Calculated properties

| compound | system | method | remark | minimum He ion energy needed to transfer the threshold recoil energy [eV] | minimum Ne ion energy needed to transfer the threshold recoil energy [eV] | minimum Ar ion energy needed to transfer the threshold recoil energy [eV] | minimum Kr ion energy needed to transfer the threshold recoil energy [eV] | minimum Xe ion energy needed to transfer the threshold recoil energy [eV] | critical electron-beam energy for recoil ejection [keV] |
|---|---|---|---|---|---|---|---|---|---|
| clean Al(111) surface after addition of 21.8 O/nm² | recoil ejection of O from the surface, outermost O atom with 3 O-Al bonds to the surface, recoil along the outward surface normal, 0.83 nm² cell, 0 K | r2SCAN molecular dynamics | this method missed its lab check on differences between elements' cohesive energies; from the kinematics of one elastic head-on hit from behind, so not a sputtering threshold | 18.4 | 11.9 | 14.4 | 21.9 | 30.4 | 79.7 |
| Si0.5Ge0.5(100)-(2×1) with one H on each dimer atom, then O added at 3.3 per nm² | recoil ejection of O from the surface, O atom 1.36 Å below the topmost atom, with 2 O-Si bonds to the surface, recoil along the outward surface normal, 1.22 nm² cell, 0 K | r2SCAN molecular dynamics | not checked against measurements; from the kinematics of one elastic head-on hit from behind, so not a sputtering threshold | 18.8 | 12.2 | 14.7 | 22.3 | 31.1 | 81.3 |
| clean Mo(100) surface after addition of 5.1 N/nm² | recoil ejection of Mo from the surface, θ = 0° kick along the outward normal to Mo, anchored by 9 Mo-Mo and 2 Mo-N bonds, 0.44 Å below the highest atom, 0.79 nm² cell, 0 K | r2SCAN molecular dynamics | this method missed its lab check on differences between elements' cohesive energies; from the kinematics of one elastic head-on hit from behind, so not a sputtering threshold | 48.1 | 12.9 | 8.90 | 7.42 | 7.57 | 258 |